DFT results

According to HSE, Ga4NP2As (Pmm2) (on the lattice of Ga4NP2Sb) has a theoretical smallest direct gap of 0.742 eV.